Calculated properties

Compound	Symmetry	Case	Theory	Average DOS within approximately ±0.4 eV of the Fermi level [states/eV per atom]	Largest single-site spin moment (m_max) [μ_B]
orthorhombic BaSrRu2O6	#38	chlorine dopant on an oxygen site (site 2 of 4), 1 in 18	DFT (LDA)	0.653	0.001